Within r²SCAN+rVV10, AlCl3 adsorbed on Ir(111), with a quarter layer of O in fcc hollows (2×2) (coverage 0.98 per nm², intact) is found to have a shortest bond length between an Cl atom of the adsorbate and an Ir atom of the surface of 2.44 Å, a shortest bond length between an Al atom of the adsorbate and an O atom of the surface of 1.80 Å and a largest change in Al-Cl bond length on adsorption of 0.196 Å.